Crystal; Method; Remark; Nearest-neighbour distance to Ta at the preferred adsorption site [Å]; Adsorption height at the most stable site, measured from the clean surface's topmost atom [Å]; Bader charge in the most favourable adsorption site [e]; Adatom spin moment magnitude (Hirshfeld) at the preferred adsorption site [μ_B]
isolated Ru adatom on Ru-doped Ta(110) (25% substitution in the first layer); r2SCAN+rVV10; the added element's arrangement is assumed; 2.41; 1.69; -0.87; 0.00